Simulation summary

According to r2SCAN, the Oᵢ defect in Hf₃Nb₂Ga₃ (P6₃/mcm) has a binding energy for single-O insertion of 5.71 eV, a change in cell volume induced by one extra oxygen atom of -2.7 Å^3 and a change in the cell's net magnetic moment due to a single oxygen interstitial of 0.00 μ_B.

According to r2SCAN, interstitial O in Nb2C (Pnma) has a binding energy for single-O insertion of 3.39 eV, a change in cell volume induced by one extra oxygen atom of 1.9 Å^3 and a change in the cell's net magnetic moment due to a single oxygen interstitial of 0.00 μ_B.